{"compound": "TiVB2", "space_group": "P21/c", "method": "r2SCAN", "V/N [Å³/atom]": 9.8}
{"compound": "LiRhSe2", "space_group": "P-3m1", "method": "PET-OMAD-S (machine-learned potential)", "remark": "without LO-TO splitting", "ω_max(Γ) [cm^-1]": 307}
{"compound": "Ba2TlNbO6", "space_group": "R-3", "method": "r2SCAN", "remark": "doubtful", "directionally averaged hole effective mass (harmonic mean) [m₀]": 0.742}
{"compound": "Na2PdCl6", "space_group": "R-3", "method": "rev-vdW-DF2", "G_VRH [GPa]": 8.93, "modulus of elasticity (Hill average) [GPa]": 22.85, "stiffness matrix element C11 [GPa]": 36.18, "stiffness matrix element C12 [GPa]": 13.90, "stiffness matrix element C13 [GPa]": 10.75}
{"compound": "In3Ga2P2As3", "space_group": "Cm", "method": "MACE-MPA-0 (machine-learned potential)", "G_VRH [GPa]": 27.78, "modulus of elasticity (Hill average) [GPa]": 72.34, "polycrystalline Poisson's ratio ν (Hill average)": 0.302, "hardness (Vickers, empirical estimate) [GPa]": 4.195, "longitudinal sound speed in the polycrystalline material [km/s]": 4.455, "S-wave velocity of the polycrystalline material [km/s]": 2.373}
{"compound": "Hf5In3", "space_group": "Cmmm", "method": "HSE06", "computed energy gap [eV]": 0.00}
{"compound": "CoNi2", "space_group": "P-3m1", "method": "EAM (force field)", "remark": "without LO-TO splitting", "ω_max(Γ) [cm^-1]": 278}
{"compound": "FrK2AgAu2P2", "space_group": "C2/m", "method": "r2SCAN", "onset of the high-absorption region (α ≥ 10/μm) [eV]": 1.897, "optical reflectivity at a wavelength of 589 nm [%]": 31.85, "refractive index at a wavelength of 589 nm": 3.450, "Im(ñ) at 589 nm": 0.667, "refractive index at a wavelength of 193 nm": 1.296, "Im(ñ) at 193 nm": 1.111}